First-principles data

[DFT (r2SCAN)] Ti₂GaN (R3̄m, rhombohedral): bulk elastic modulus = 167 GPa [experiment: Ti2GaN (P63/mmc): bulk modulus 189 GPa (anvil cell compression)]
[PET-OMAD-S+D3(BJ) (machine-learned potential)] CuScSe₂ (P3m1, trigonal): bulk elastic modulus = 88 GPa
[SevenNet-l3i5 (machine-learned potential)] Ni₅SnP (P4/mmm, tetragonal): bulk elastic modulus = 180 GPa
[DFT-LDA] half-Heusler ZrPtPb: bulk elastic modulus = 145 GPa
[DFT (PBEsol)] NiCo₂Al₃ (I4/mmm, tetragonal): bulk elastic modulus = 184 GPa
[Stillinger-Weber (force field)] Cd₄HgS₄Te (Imm2, orthorhombic): bulk elastic modulus = 58 GPa
[SevenNet-0 (machine-learned potential)] SnTiCl₆ (Fm3̄m, cubic): bulk elastic modulus = 28 GPa
[MACE-MPA-0 (machine-learned potential)] Co₄Ga (I4/m, tetragonal): bulk elastic modulus = 172 GPa
[DFT (PBEsol)] zinc fluorozirconate (P3̄1c, trigonal), keeping the ZnTiF₆ lattice: bulk elastic modulus = 49 GPa
[PET-MAD-S 1.6 (machine-learned potential)] CaIrIn₂ (Cmcm, orthorhombic): bulk elastic modulus = 71 GPa
[DFT (PBEsol)] ZrPt₂Ga (P4₂/mmc, tetragonal): bulk elastic modulus = 189 GPa
[DFT (PBEsol)] hafnium germanate (Cmmm, orthorhombic): bulk elastic modulus = 228 GPa [experiment: HfGeO4 (I41/a): bulk modulus 242 GPa]
[DFT (PBEsol)] MgScZn (P4/nmm, tetragonal): bulk elastic modulus = 58 GPa
[PET-OMAD-S (machine-learned potential)] Ta₃Ir₂ (P4/mmm, tetragonal): bulk elastic modulus = 248 GPa
[DFT-LDA] CoPdAs (Pnma, orthorhombic): bulk elastic modulus = 212 GPa
[hybrid DFT (HSE06)] VMo₃ (Fm3̄m, cubic), under 5 GPa pressure: bulk elastic modulus = 293 GPa
[DFT-LDA] AgNa₂Cl₃ (P3̄m1, trigonal): bulk elastic modulus = 41 GPa
[PET-OMAD-S (machine-learned potential)] SrAg₂GeS₂Se₂ (P1, triclinic), P1 site ordering, fraction of unlike pairs = 56%: bulk elastic modulus = 43 GPa
[PET-OMAD-S (machine-learned potential)] Mg₂Hg₂Zn₃CuS₈ (Pm, monoclinic): bulk elastic modulus = 65 GPa
[PET-OMat-S (machine-learned potential)] FeIr₂ (Fmmm, orthorhombic): bulk elastic modulus = 293 GPa
[DFT (r2SCAN)] In₆GaSb₇ (R3, rhombohedral): bulk elastic modulus = 44 GPa
[MACE-MPA-0 (machine-learned potential)] Hf₄Mn (I4/m, tetragonal), keeping the Ta₄Mn lattice: bulk elastic modulus = 199 GPa
[DFT (PBEsol)] Sr5PbSe6 (P-31m): bulk elastic modulus = 45 GPa
[PET-OMat-S (machine-learned potential)] Cu2HgSiSSe3 (Cm): bulk elastic modulus = 61 GPa
[SevenNet-l3i5 (machine-learned potential)] K₂Sb₂SSe₃ (P1, triclinic): bulk elastic modulus = 11 GPa
[PET-OMat-S (machine-learned potential)] SrAu₂ZnSn (F222, orthorhombic), ordered, space group F222: bulk elastic modulus = 56 GPa
[SevenNet-l3i5+D3(BJ) (machine-learned potential)] LaSnO₂Br (I4mm, tetragonal): bulk elastic modulus = 33 GPa
[SevenNet-l3i5 (machine-learned potential)] InAg₆Al (P4/mmm, tetragonal): bulk elastic modulus = 89 GPa
[PET-OMAD-S (machine-learned potential)] Hf₃Te (I4̄, tetragonal): bulk elastic modulus = 119 GPa
[EAM (force field)] CoAu₇ (Fm3̄m, cubic) (remark: not the ground state): bulk elastic modulus = 175 GPa
[GFN1-xTB (tight binding)] Ag₄Cl₂IBr (Ama2, orthorhombic): bulk elastic modulus = 38 GPa
[PET-OMat-S (machine-learned potential)] Rh₆AgAuZn₄ (I4/mmm, tetragonal): bulk elastic modulus = 161 GPa